- c-S2Ti: DFT-r2SCAN density 3.15 g/cm³, energy above competing phases 17 meV/atom, cohesive energy 5.01 eV/atom; vs measured: S2Ti (P-3m1): density = 3.22 g/cm³ (293 K), cohesive energy = 4.94 eV per atom (heats of formation)
- HgPb3 [#221]: DFT-r2SCAN density 11.61 g/cm³, energy above competing phases 22 meV/atom, cohesive energy 2.21 eV/atom, states at Fermi level 0.46 per eV per atom
- AlCsH4 [#141]: r²SCAN+rVV10 density 2.48 g/cm³, energy above competing phases -10 meV/atom, cohesive energy 2.62 eV/atom
- P3SSn4 [#221]: DFT-PBEsol density 5.81 g/cm³, states at Fermi level 0.45 per eV per atom
- C4HgN4PbS4 [#23]: DFT-r2SCAN density 3.59 g/cm³, energy above competing phases 333 meV/atom, cohesive energy 4.42 eV/atom
- AlGaLa [#187]: DFT-r2SCAN density 5.28 g/cm³, energy above competing phases -7 meV/atom, cohesive energy 4.15 eV/atom, states at Fermi level 0.50 per eV per atom
- Br4HgLa2S2 [#12]: DFT-r2SCAN density 5.26 g/cm³, energy above competing phases 6 meV/atom, cohesive energy 4.06 eV/atom
- AsKS2 [#14], nonmagnetic calculation: r²SCAN+rVV10 density 2.71 g/cm³, cohesive energy 3.30 eV/atom
- K2Au3Ge5 [Ibam]: DFT-PBE density 7.50 g/cm³, energy above competing phases 44 meV/atom, cohesive energy 3.13 eV/atom, states at Fermi level 0.37 per eV per atom
- Li13NO15P4 [#6]: r²SCAN+rVV10 density 2.48 g/cm³, energy above competing phases 30 meV/atom, cohesive energy 4.95 eV/atom
- IPbSr [#129]: r²SCAN+rVV10 density 6.62 g/cm³, cohesive energy 3.35 eV/atom, states at Fermi level 0.361 per eV per atom
- Ti2PbC [P63/mmc]: DFT-r2SCAN density 8.39 g/cm³, cohesive energy 5.63 eV/atom, states at Fermi level 0.513 per eV per atom; vs measured: density = 8.55 g/cm³ (theoretical density from lattice parameters)
- LiRbSe [#129]: r²SCAN+rVV10 density 3.65 g/cm³, energy above competing phases -52 meV/atom, cohesive energy 3.11 eV/atom
- Ag4CoO4Sc [#10]: DFT-r2SCAN density 7.94 g/cm³, energy above competing phases 106 meV/atom, cohesive energy 4.45 eV/atom, states at Fermi level 0.10 per eV per atom
- GeHf [#63]: DFT-r2SCAN density 10.90 g/cm³, energy above competing phases 40 meV/atom, cohesive energy 5.81 eV/atom, states at Fermi level 0.33 per eV per atom
- calcite-type InBO3 [R-3c]: DFT-r2SCAN density 5.49 g/cm³, energy above competing phases -90 meV/atom, cohesive energy 5.71 eV/atom
- LaAsTe4 [P4mm], no spin: r²SCAN+D4 density 6.51 g/cm³, states at Fermi level 0.259 per eV per atom
- As4Rh6Y [#187]: DFT-r2SCAN density 9.77 g/cm³, energy above competing phases 6 meV/atom, cohesive energy 5.14 eV/atom, states at Fermi level 0.49 per eV per atom
- MoO6TeZn [#18]: r²SCAN+D4 density 5.47 g/cm³, energy above competing phases 8 meV/atom; vs measured: density = 5.412 g/cm³ (orthorhombic, from X-ray cell)
- CuDySe3Tl2 [#160]: DFT-r2SCAN density 7.73 g/cm³, energy above competing phases 7 meV/atom
- Cd3GeSr [#107]: DFT-r2SCAN density 6.65 g/cm³, energy above competing phases -6 meV/atom, cohesive energy 2.15 eV/atom, states at Fermi level 0.25 per eV per atom
- La3AgGeO7 [P63]: DFT-r2SCAN density 6.70 g/cm³, cohesive energy 5.98 eV/atom
- CdLuMg [#187]: r²SCAN+rVV10 density 7.37 g/cm³, cohesive energy 2.76 eV/atom, states at Fermi level 0.661 per eV per atom
- Bi2HgPb2Se5 [#166]: DFT-r2SCAN density 7.75 g/cm³, energy above competing phases 22 meV/atom, cohesive energy 2.79 eV/atom
- CFOTi2 [#156]: r²SCAN+rVV10 density 4.35 g/cm³, energy above competing phases 150 meV/atom, cohesive energy 6.60 eV/atom, states at Fermi level 0.39 per eV per atom
- F3RbSn [#59]: DFT-r2SCAN density 3.99 g/cm³, energy above competing phases 2 meV/atom, cohesive energy 4.03 eV/atom
- AgCrGeS4 [#10]: DFT-r2SCAN density 4.44 g/cm³, energy above competing phases 48 meV/atom, cohesive energy 3.70 eV/atom
- B5Na3O10Sr [#2]: r²SCAN+rVV10 density 2.83 g/cm³, energy above competing phases 10 meV/atom, cohesive energy 6.08 eV/atom
- Be2CaLaSi2 [#164]: DFT-PBEsol density 3.66 g/cm³, states at Fermi level 0.44 per eV per atom
- marcasite-type As2Ru: r²SCAN+rVV10 density 8.31 g/cm³, energy above competing phases -143 meV/atom, cohesive energy 4.74 eV/atom; vs measured: density = 8.25 g/cm³ (marcasite, from X-ray cell)
- KNbO3 [#148]: DFT-r2SCAN density 3.93 g/cm³, cohesive energy 5.91 eV/atom; vs measured: KNbO3 (orthorhombic, Amm2): density = 4.617 g/cm³
- Li4O5U [#87]: r²SCAN+U density 5.77 g/cm³, energy above competing phases -19 meV/atom